Compound & Symmetry & Functional & Result \\
\hline
SrRhCu2Ga4 & R-3m & r2SCAN & ρλ product along the least favorable axis 273 ×10⁻¹⁶ Ω m² \\
TlCuScCl6 & C2 & r2SCAN+U+rVV10 & E_f -1.6 eV atom⁻¹ \\